Mo₇Ta [P4/mmm, #123]
functional: the bands' velocities (r²SCAN, with PBEsol's spin-orbit correction)
plasma energy ħω_p (r2SCAN): 6.14 eV

Heusler Co2FeGe [Fm-3m]
functional: Meep, on r²SCAN
wire-grid extinction ratio (ER) at λ = 365 nm: 30.2 dB
TM transmittance of the wire-grid polarizer at 365 nm: 66 %

ordered Ga₀.₅Al₀.₅Sb [P4̄m2, #115]
functional: r2SCAN
ε(0): 13.8

La₄O (111) [Pm3̄m, #221]
functional: r²SCAN+rVV10
workfunction: 3.38 eV

O₁₀Sn₃Ti₂ [Cmm2, #35]
functional: HSE06, with a core hole
largest O 1s core-level shift between sites in HSE06: 0.60 eV

MnPt₂Se₆ [C2/m, #12], temperature: 300
functional: Boltzmann equation in the hybrid HSE06
remark: without scattering by electrons or spins, k-mesh untested
κ_l,avg (HSE06, T = 300 K): 3.49 W/(m K)
κ_L along the lowest-κ direction at 300 K (HSE06, BTE): 1.05 W/(m K)
max-to-min anisotropy ratio of the phonon thermal conductivity at 300 K from HSE06 BTE calculations: 6.22

Al₈CoTi₂ [P4/mmm, #123]
functional: r2SCAN
formation energy: -0.42 eV per atom

Gd₇Ir₂Se₂ (001) [Imm2, #44]
functional: r2SCAN
E_surf: 0.80 J m⁻²

BaLu₂O₄ [Cmcm, #63]
functional: DD-r²SCANH with spin-orbit coupling
calculated E_gap: 5.40 eV

Mg2ZrIr3 [Cmmm]
functional: r2SCAN
calculated E_gap: 0.00 eV

tetragonal spinel copper chromite
functional: r²SCAN+U with the gap of HSE06, with independent particles
thin-film extinction coefficient (k) at λ = 193 nm: 0.53
refractive index n of the film at 193 nm: 2.47

As₄Mg₂SiSn [I4̄, #82]
functional: r2SCAN
κ_L along a at 300 K (BTE, r2SCAN): 14.23 W/(m K)
κ_ph(300 K) parallel to b from the Peierls–Boltzmann equation at the r²SCAN level: 14.23 W/(m K)
κ_L along c at 300 K (r2SCAN-BTE): 14.31 W/(m K)
phonon mean free path at which the normalized cumulative κ_L reaches 0.5 (BTE with r2SCAN, T = 300 K): 223.1 nm
directionally averaged lattice thermal conductivity κ_l at 300 K for a monoisotopic composition (Peierls–Boltzmann equation, r2SCAN): 14.56 W/(m K)
4ph scattering rate Γ_4ph normalised by the total rate for heat-carrying modes at 300 K (BTE with r2SCAN force constants): 9.0 %

AuGaMg [P6̄2m, #189]
functional: r2SCAN
shear modulus: 36 GPa
Young's modulus: 95 GPa

Hf₃OZr [C2/m, #12]
functional: anisotropic Eliashberg theory in r²SCAN
anisotropic Eliashberg T_c (r2SCAN): 0.0 K

HfMoN₂ [Pnma, #62]
functional: HSE06
formation energy: -1.16 eV per atom

inverse spinel NiFe2O4 [Imma], start: r²SCAN
functional: spin-polarised G₀W₀@r²SCAN
r²SCAN-based G₀W₀ offset of the lowest unoccupied d level above the conduction band edge: 0.00 eV

KDyO2 [R-3m]
functional: r2SCAN
ρ: 6.07 g/cm^3
signed distance to the hull of all other phases (positive above): -155 meV/atom
experimental value: density = 6.01 g/cm³ (α-NaFeO2 type, X-ray density)

Ag₂Al₂S₃Se [C2, #5]
functional: r2SCAN
atomic volume: 22.0 Å3/atom

c-boron nitride
functional: HSE06
formation energy: -1.29 eV per atom
experimental value: formation enthalpy = -266.1 kJ/mol, or -1.379 eV/atom (cubic (c-BN), 298 K)

V(PO4)F [C2/c]
functional: r²SCAN+U
bulk modulus B: 80 GPa

O₄PtSn (130) [Cmmm, #65]
functional: r2SCAN
remark: may be polar
E_surf: 1.53 J m⁻²

HfTa2N [P4/nmm]
functional: PBEsol
magnetic moment per atom: 0.00 μB per atom

As₂Ba₂Zn [Ibam, #72]
functional: r²SCAN+rVV10
ρ: 5.38 g/cm^3
signed distance to the hull of all other phases (positive above): -58 meV/atom
cohesive energy (E_coh): 3.62 eV per atom

Ni₄O₁₂Sb₂Zn₃ [C2/c, #15]
functional: r²SCAN+U
largest atom-resolved magnetic moment: 1.68 Bohr magnetons
μ_0M_s: 0.00 T
energy of the lowest non-ferromagnetic order relative to the ferromagnetic state: -1 meV per magnetic atom

C₂TaZr₂ [P3̄m1, #164]
functional: r2SCAN
magnetic moment per atom: 0.00 μB per atom

BaCu₂Ge [Pmmn, #59]
functional: r2SCAN
atomic volume: 21.8 Å3/atom

Al₂GaN₃ [Cmc2₁, #36], bands: hse06, direction: fastest, kelvin: 300, field: 300, length: 50
functional: ensemble Monte Carlo (on r²SCAN's valleys corrected by HSE06)
electron ⟨v⟩ over the first 50 nm travelled at F = 300 kV/cm: 2.51 10⁷ cm/s
electron drift mobility in the field direction from Monte Carlo simulation: 1100 cm²/Vs

Ni2Si [P-62m], (10-11) surface, no spin
functional: r2SCAN
E_surf: 2.02 J m⁻²

TiTaSe [P4/nmm]
functional: PBEsol
magnetic moment per atom: 0.00 μB per atom

Cu₂SSiTe₃Zn [Cm, #8]
functional: r2SCAN
shear modulus: 30 GPa
Young's modulus: 77 GPa

Au₃In₃Sr (120) [Pmmn, #59]
functional: r2SCAN
E_surf: 0.72 J m⁻²

Cu₄HfSe₄ [P4̄3m, #215], temperature: 300
functional: r2SCAN
largest eigenvalue of κ_lat (r2SCAN, phonon BTE, T = 300 K): 2.40 W/(m K)
directionally averaged lattice thermal conductivity κ_l at 300 K for a monoisotopic composition (Peierls–Boltzmann equation, r2SCAN): 2.40 W/(m K)
4ph scattering rate Γ_4ph normalised by the total rate for heat-carrying modes at 300 K (BTE with r2SCAN force constants): 11.5 %
phonon mean free path at which the normalized cumulative κ_L reaches 0.5 (BTE with r2SCAN, T = 300 K): 60.3 nm
κ_L along a at 300 K (BTE, r2SCAN): 2.40 W/(m K)
κ_ph(300 K) parallel to b from the Peierls–Boltzmann equation at the r²SCAN level: 2.40 W/(m K)